{"compound": "wurtzite AlN", "space_group": "P63mc", "system": "Ge on Al's site next to S on N's site, charge +1, spin 1/2, about Cs symmetry, nucleus: Al with 4 N at 1.89 to 1.90 Å, 3.33 Å from the atom with the most spin", "method": "r2SCAN on HSE06 geometries", "remark": "this charge is never the stable one", "quadrupole coupling eQVzz/h of ²⁷Al [MHz]": 1.30, "net spin on the atom (in its Voronoi cell) [electrons]": 0.014}
{"compound": "alpha-Al₂O₃", "space_group": "R3̄c", "system": "Co_Al, charge -2, spin 1, about C3 symmetry, nucleus: Al with 6 O at 1.80 to 2.08 Å, 2.72 Å from the atom with the most spin, mean of 3 alike", "method": "HSE06 hybrid DFT", "quadrupole coupling eQVzz/h of ²⁷Al [MHz]": -3.07, "field-gradient asymmetry η": 0.74, "net spin on the atom (in its Voronoi cell) [electrons]": -0.002, "net p spin on the atom (in its PAW sphere) [electrons]": -0.001, "net d spin on the atom (in its PAW sphere) [electrons]": -0.001}